Compound, Symmetry, Case, Method, Remark, Result
pyrochlore lutetium stannate, -, "N_O defect, on the 48f position with (x, y, z) = (0.41, 0.12, 0.12)", r2SCAN with HSE06 band edges, -, E(0/1-) - E_VBM 1.98 eV; E_CBM - E(0/1-) 2.44 eV
monoclinic V2O3(SeO3)2, P21/c, "S_O defect, atomic position 4e: 0.06, 0.54, 0.84", r2SCAN+rVV10 with HSE06 band edges, further charges may be stable, E(4+/2+) - E_VBM 1.46 eV; E_CBM - E(4+/2+) 1.85 eV; E(2+/0) - E_VBM 1.70 eV; E_CBM - E(2+/0) 1.60 eV
MgO (magnesia), -, Co_i defect, DD-RSH-CAM, further charges may be stable, E(3+/2+) - E_VBM 1.38 eV; E_CBM - E(3+/2+) 7.19 eV; E(2+/1+) - E_VBM 5.05 eV; E_CBM - E(2+/1+) 3.52 eV; E(1+/0) - E_VBM 7.36 eV; E_CBM - E(1+/0) 1.21 eV
forsterite (Mg2SiO4), Pnma, interstitial Si, DD-RSH-CAM, further charges may be stable, E(4+/2+) - E_VBM 4.86 eV; E_CBM - E(4+/2+) 4.26 eV; E(2+/1+) - E_VBM 6.60 eV; E_CBM - E(2+/1+) 2.51 eV; E(1+/0) - E_VBM 6.89 eV; E_CBM - E(1+/0) 2.22 eV
hexagonal SrBe3O4, P-62c, "V_O defect, crystallographic site 2d, x/a = 2/3, y/b = 1/3, z/c = 0.25", r2SCAN with HSE06 band edges, further charges may be stable, E(2+/1+) - E_VBM 3.33 eV; E_CBM - E(2+/1+) 2.40 eV; E(1+/0) - E_VBM 4.13 eV; E_CBM - E(1+/0) 1.59 eV
CaGa2O4, P21/c, "Cr on Ga's site, site 4e at 0.24 0.06 0.37", r2SCAN with HSE06 band edges, -, E(3+/2+) - E_VBM 0.98 eV; E_CBM - E(3+/2+) 3.90 eV; E(2+/1+) - E_VBM 1.52 eV; E_CBM - E(2+/1+) 3.36 eV; E(1+/0) - E_VBM 3.50 eV; E_CBM - E(1+/0) 1.38 eV
rhombohedral K3(CO3)F, R-3c, V_F defect, HSE, -, E(1+/0) - E_VBM 3.83 eV; E_CBM - E(1+/0) 2.04 eV; E(0/1-) - E_VBM 5.81 eV; E_CBM - E(0/1-) 0.06 eV
monoclinic Ca3WO6 (tricalcium tungstate), P21/c, "Cl_O defect, atomic position 4e: 0.26, 0.73, 0.43", r2SCAN with HSE06 band edges, further charges may be stable, E(1+/0) - E_VBM 3.85 eV; E_CBM - E(1+/0) 0.83 eV
orthorhombic Al4SnO7, Pmn21, Al_i defect, HSE, further charges may be stable, E(3+/2+) - E_VBM 1.44 eV; E_CBM - E(3+/2+) 3.23 eV; E(2+/1+) - E_VBM 2.36 eV; E_CBM - E(2+/1+) 2.31 eV
wurtsalt ZnZrN2, P3m1, "V_N defect, 1c site (2/3, 1/3, 0.19)", DD-RSH-CAM, further charges may be stable, E(3+/2+) - E_VBM 0.75 eV; E_CBM - E(3+/2+) 2.64 eV; E(2+/1+) - E_VBM 0.91 eV; E_CBM - E(2+/1+) 2.48 eV; E(1+/0) - E_VBM 2.76 eV; E_CBM - E(1+/0) 0.63 eV
orthorhombic LiVO2(TeO3), P212121, Te_Li defect, HSE, -, E(5+/3+) - E_VBM 1.01 eV; E_CBM - E(5+/3+) 3.01 eV; E(3+/2+) - E_VBM 1.74 eV; E_CBM - E(3+/2+) 2.28 eV
monoclinic ZnBe2Se3, Cc, "Li_Be defect, on the 4a site, fractional coordinates 0.0, 0.25, 0.5", r2SCAN with HSE06 band edges, -, E(0/1-) - E_VBM 0.10 eV; E_CBM - E(0/1-) 3.43 eV